DFT results

[r2SCAN-D4//ωB97X-D3(BJ)] TeF₂⁺ + O + 2e⁻ channel in electron ionization of gaseous TeOF₂ (remark: not checked against measurements): thermochemical threshold at 0 K = 13.67 eV
[ωB97M-V//ωB97X-D3(BJ)] gas-phase dissociative ionization e⁻ + Mo(EtCp)(CO) → Mo(EtCp)⁺ (rearranged) + CO + 2 e⁻ (remark: not checked against measurements; far from the other functionals): thermochemical threshold at 0 K = 7.65 eV
[CCSD(T)//ωB97X-D3(BJ)] ionizing collision of an electron with a free ZnFI molecule producing ZnI + F⁺ + 2e (remark: not checked against measurements): thermochemical threshold at 0 K = 22.53 eV
[r2SCAN-D4//ωB97X-D3(BJ)] the gas-phase dissociative electron attachment e⁻ + CHClBr → CClBr⁻ + H (remark: not checked against measurements): thermochemical threshold at 0 K = 1.84 eV
[PBE0-D3(BJ)//ωB97X-D3(BJ)] gas-phase dissociative electron attachment e⁻ + Mo(NtBu)F2 → MoF2⁻ + NtBu (remark: not checked against measurements; a ground state's spin is unsure): thermochemical threshold at 0 K = 3.38 eV
[B2GP-PLYP-D3(BJ)//ωB97X-D3(BJ)] gas-phase dissociative ionization e⁻ + Ga(iPr)3 → Ga(iPr)2⁺ + iPr + 2 e⁻ (remark: not checked against measurements): thermochemical threshold at 0 K = 8.37 eV
[r2SCAN-D4//ωB97X-D3(BJ)] gas-phase dissociative ionization e⁻ + ZrCl3(Me-amd) → ZrCl2(Me-amd) + Cl⁺ + 2 e⁻, Me-amd: N,N'-dimethylacetamidinato (remark: not checked against measurements): thermochemical threshold at 0 K = 17.82 eV
[CCSD(T)//ωB97X-D3(BJ)] dipolar dissociation (DD) channel e⁻ + RuO₃F₂ → O⁻ + [RuO₂F₂]⁺ + e⁻ (gas phase) (remark: not checked against measurements; some of this molecule's thresholds have a large triples correction): thermochemical threshold at 0 K = 11.40 eV
[PBE0-D3(BJ)//ωB97X-D3(BJ)] gas-phase ion-pair formation e⁻ + AsH(iPr) → AsH⁻ + iPr⁺ + e⁻ (remark: not checked against measurements): thermochemical threshold at 0 K = 8.59 eV
[B2GP-PLYP-D3(BJ)//ωB97X-D3(BJ)] the gas-phase dissociative ionization e⁻ + TiCl3(NC4H8) → TiCl3 + NC4H8⁺ (rearranged) + 2 e⁻, ligand: pyrrolidino (remark: not checked against measurements): thermochemical threshold at 0 K = 8.61 eV
[r2SCAN-D4//ωB97X-D3(BJ)] ionizing collision of an electron with a free IrClBr₂ molecule producing IrClBr + Br⁺ + 2e (remark: not checked against measurements): thermochemical threshold at 0 K = 14.12 eV
[ωB97M-V//ωB97X-D3(BJ)] the gas-phase ion-pair formation e⁻ + GeH2(NH2)2 → GeH(NH2)2⁺ + H⁻ + e⁻ (remark: not checked against measurements): thermochemical threshold at 0 K = 8.90 eV